Crystal; Case; Method; Remark; Result
amorphous HfZnO3 on 4H-SiC; -; r2SCAN with hybrid band edges; a learned potential made the glass; valence band lineup (4H-SiC measured from HfZnO3) 1.979 eV
MgCu2 on Ge(110); -; r2SCAN meta-GGA; -; interfacial energy 0.66 J/m^2
ZrB2(10-11) covered by RuB2(110); -; r2SCAN+rVV10; -; "ideal work of separation (W_sep) 3.59 J/m^2; shortest interatomic distance across the interface 1.70 Å; junction contact potential 1.34 eV"
Sc substituting for Ni at the NiSi0.5Ge0.5(010)/Si0.5Ge0.5(001) interface; 1.62×10¹⁴/cm²; r2SCAN meta-GGA; "another sort of site lies lower; a lone dopant may differ; an idealized interface; this method failed its lab check"; "energy of segregation to the interface from within NiSi0.5Ge0.5 -1.51 eV; change in n-type Schottky barrier height (doped − undoped) -0.13 eV"